Computed values

- V₄Ru₄Ni₅ (100) (I4/m, #87), 13.8 Å thick film: GGA-PBEsol work function φ 4.32 eV
- β-indium monoselenide, Au_Se center, substitution level 1/16: HSE06+D3(BJ) calculated highest occupied to lowest unoccupied eigenvalue gap 0.000 eV
- MgCdZn₂O₄ (Pmm2, #25), Al_Zn center, substitution level 1/8: r²SCAN lattice parameter a 3.281 angstrom, cell length b 6.660 angstrom, cell length c 4.656 angstrom, average nearest-neighbor distance at the 4-coordinate dopant site 1.794 angstrom, change in cell volume per atom -0.385 %
- BaPbCl₄ (101) (P4/mmm, #123), 16.3 Å thick film: optB88-vdW surface energy γ 0.34 J/m2
- VPt₅Ni₆ (001) (Immm, #71), 16.9 Å thick film: GGA-PBEsol work function φ 5.29 eV
- V2Sn (I4/mmm), (100) surface, 6.5 Å film: DFT-LDA work function φ 4.11 eV
- BaCu₂Al₃ (P6/mmm, #191), V_Cu⁰ center, supercell of 36 atoms: r²SCAN average outward displacement of the defect's nearest neighbors 0.042 angstrom, maximum host-atom displacement Δr_max 0.073 angstrom
- HfZr₂Ti₃N₆ (P2/m, #10): r²SCAN average DOS within approximately ±0.4 eV of the Fermi level 0.423 states/eV per atom
- In3PAsSb (Pmm2), neutral Sb-on-As antisite (site 1 of 2), 24-atom cell: r2SCAN0 calculated widest band gap in the vicinity of the Fermi level 1.151 eV, calculated highest occupied to lowest unoccupied eigenvalue gap 1.151 eV
- Mg8Cu5AuGe2 (C2/m): r²SCAN mean separation ⟨d⟩ between gold and its 8 closest neighbors 2.761 angstrom, mean separation ⟨d⟩ between copper and its 8 closest neighbors 2.753 angstrom
- BeTlSbCl₆ (P3, #143), freestanding sheet, 2L: HSE calculated E_g 3.64 eV
- HfZr₃CN₃ (P4mm, #99): HSE average DOS within approximately ±0.4 eV of the Fermi level 0.249 states/eV per atom